Ta4NbVN6 (P-6, #174), neutral vanadium-on-tantalum antisite (site 1 of 3), 36-atom supercell, elemental reference states | SG4 (remark: doubtful: it includes the strain energy of another functional's geometry) | defect formation energy: 0.46 eV
LaZnAl (Pnma, #62), neutral vacant aluminum site, 24-atom supercell | PBEsol | density of states within about 0.4 eV of the Fermi level: 0.670 states/eV per atom
PdCuGaO4 (Imma), Sn substituting for Pd, 1 in 4 | HSE06 | substitution energy: -3.33 eV
Ti3MoRh2 (P4/mmm, #123), (110) facet, slab thickness = 6.6 Å | LDA | work function: 4.21 eV